Formula, Symmetry, System, Functional, Remark, Result
wurtzite AlN, #186, "C at an interstitial site, net spin 0 μB at charge +4 and 1 μB at charge +3", HSE06 + one-dimensional multiphonon theory, "one charge is never the lowest (negative U); the same atoms are lower as another defect; an unsure charge correction; the repulsion is overstated; such values missed their lab check badly, and real capture can be far faster", "direct multiphonon hole capture cross-section at room temperature, charge state +3 1.5e-23 cm²; direct multiphonon hole capture cross-section at 450 K, charge state +3 1.6e-22 cm²; direct multiphonon rate coefficient for hole capture at room temperature into the defect with initial charge q = +3 1.4e-16 cm³/s; local Arrhenius activation energy of the cross-section for capturing a hole at charge +3, near 300 K 0.16 eV"
α-quartz SiO2, P3221, "vacancy of O, net spin 0 μB at charge 0 and 1 μB at charge -1", DD-r2SCAN + one-dimensional multiphonon theory with HSE06 coupling, "the same atoms are lower as another defect; from an extrapolated curve; such values missed their lab check badly, and real capture can be far faster", "direct multiphonon electron capture cross-section at room temperature, charge state 0 1.9e-17 cm²"
4H-SiC, -, "complex formed by Si-site P and H at an interstitial site, on the hexagonal site of Si, net spin 1 μB at charge +1 and 0 μB at charge 0, in a metastable form at charge 0", HSE06 + one-dimensional multiphonon theory, "one charge is never the lowest (negative U); other routes probably dominate; such values missed their lab check badly, and real capture can be far faster", "direct multiphonon hole capture cross-section at room temperature, charge state 0 8.1e-21 cm²; direct multiphonon hole capture cross-section at 150 K, charge state 0 7.6e-21 cm²; direct multiphonon hole capture cross-section at 450 K, charge state 0 1.2e-20 cm²; direct multiphonon rate coefficient for hole capture at room temperature into the defect with initial charge q = 0 7.4e-14 cm³/s; local Arrhenius activation energy of the cross-section for capturing a hole at charge 0, near 300 K 0.02 eV"
beta-Si3N4, P63/m, "As on N's site, on the N site with 3 Si neighbours at a mean 1.74 Å, net spin 1 μB at charge -1 and 0 μB at charge -2, in a metastable form at charge -2", r2SCAN + one-dimensional multiphonon theory with HSE06 coupling, "one charge is never the lowest (negative U); from an extrapolated curve; other routes probably dominate; such values missed their lab check badly, and real capture can be far faster", "direct multiphonon hole capture cross-section at room temperature, charge state -2 2.9e-22 cm²"